Computed values

HfBr4 adsorbed on α-cristobalite SiO2(101) with 4.9 single silanols per nm², coverage 0.61 per nm², intact by r²SCAN+rVV10 → slab deformation energy 0.73 eV, ΔE_def of the adsorbate 1.35 eV, interaction energy of adsorbate and substrate frozen in their adsorbed geometries -3.19 eV, dispersion component of the adsorption energy from the nonlocal correlation functional -0.44 eV, change in zero-point energy upon adsorption 0.02 eV, highest harmonic vibrational frequency of the adsorbate 253 1/cm